Computed values

LAK on r2SCAN geometries gives an O atom (bonded to 2 Ga and 1 Zn; 3.94 Å from the defect) at an O vacancy holding two H (charge 0; as two H on metals; the missing O was bonded to 2 In and 1 Zn; nearest metals In at 2.0 Å, In at 2.1 Å, Zn at 2.2 Å, Ga at 2.9 Å and Zn at 3.3 Å) in amorphous InGaZnO4 cooled from the melt at 3 K/ps (remark: such values missed their lab check; a learned potential made the glass; the sign means little, as η is near 1) a nuclear quadrupole coupling constant C_Q of ¹⁷O of -4.50 MHz.
HSE06 gives wurtzite AlN co-doped with Zn (37.5% of cation sites) and Mo (12.5% of cation sites) (stress-free, one quasi-random Al24Zn18Mo6N48 cell, single domain) (remark: not checked against measurements; the gap is narrow, which makes responses unsure; only r2SCAN+rVV10 found the lowest electronic state; an electronic state is unsure) a stiffness tensor element c11 of 274 GPa, a stiffness tensor element c12 of 115 GPa, a stiffness tensor element c13 of 88 GPa, a stiffness tensor element c33 of 219 GPa and a stiffness tensor element c44 of 75 GPa.